Calculated properties

[DFT-PBEsol] Mo2Nb(10-10) (P-3m1), 7.9 Å thin film (remark: doubtful: the cells may differ in a second way, such as a distortion that only some of them made, so their differences needn't come from the stated change): density of states within about 0.2 eV of the Fermi energy = 0.979 states/eV per atom
[r2SCAN+D4] thorium hexaboride (ThB6) (Pm-3m), (311)-oriented surface, 4.9 Å thin film: density of states within about 0.2 eV of the Fermi energy = 0.247 states/eV per atom
[WC] Fe2PtNi (Pmmm), (110) surface, 6.4 Å film: density of states within about 0.2 eV of the Fermi energy = 0.851 states/eV per atom, spin polarization near the Fermi level = -65.17 %, maximum local spin moment = 2.843 Bohr magnetons
[PBE+D3(BJ)] titanium tribromide (TiBr3) (R-3): density of states within about 0.2 eV of the Fermi energy = 0.716 states/eV per atom, spin polarization near the Fermi level = 99.99 %, maximum local spin moment = 0.755 Bohr magnetons
[DFT-PBEsol] Ni2Pd3PtSi3(010) (Amm2), 21.1 Å thin film: density of states within about 0.2 eV of the Fermi energy = 0.262 states/eV per atom
[DFT-PBEsol] Ni2GeSi, (001) film, about 12 Å thick (on the ordered crystal's own axes), with Hf for the outermost Ge: density of states within about 0.2 eV of the Fermi energy = 0.529 states/eV per atom
[WC] calcium monosilicide (CaSi), (001)-oriented film, ca. 8 Å thick, outermost calcium exchanged for barium: density of states within about 0.2 eV of the Fermi energy = 0.525 states/eV per atom
[DFT-PBEsol] ZrHfC2(110) (P4/mmm), 7.0 Å thin film (remark: doubtful: the k-mesh, or the interpolation on it, may be too coarse): density of states within about 0.2 eV of the Fermi energy = 0.185 states/eV per atom
[DFT-PBE] Ti2GeSi3(100) (C2), 4.2 Å thin film: density of states within about 0.2 eV of the Fermi energy = 0.649 states/eV per atom
[DFT (r2SCAN)] In4NPAs2 (R3m): density of states within about 0.2 eV of the Fermi energy = 0.076 states/eV per atom
[DFT-PBEsol] TiGeSi, (001)-oriented film, ~9 Å thick, indexed on the ordered crystal's axes, outermost Ge replaced by V: density of states within about 0.2 eV of the Fermi energy = 0.951 states/eV per atom
[DFT (LDA)] SnTiS3Se (Pm): density of states within about 0.2 eV of the Fermi energy = 0.257 states/eV per atom
[DFT-PBE] Mn2BaSb2(101) (I4/mmm), 4.2 Å thin film (remark: not the ground state): density of states within about 0.2 eV of the Fermi energy = 0.789 states/eV per atom, spin polarization near the Fermi level = -26.68 %, maximum local spin moment = 3.276 Bohr magnetons
[vdW-DF-C09] Al2ZnNiZr2 (C2/m): density of states within about 0.2 eV of the Fermi energy = 0.735 states/eV per atom
[DFT (LDA)] fluorite-type cobalt disilicide: density of states within about 0.2 eV of the Fermi energy = 0.343 states/eV per atom, mean Fermi speed = 7.531 10⁵ m/s
[DFT-PBEsol] NiFe3P2(100) (Pmn21), 3.5 Å thin film: density of states within about 0.2 eV of the Fermi energy = 0.888 states/eV per atom, spin polarization near the Fermi level = -58.27 %, maximum local spin moment = 2.148 Bohr magnetons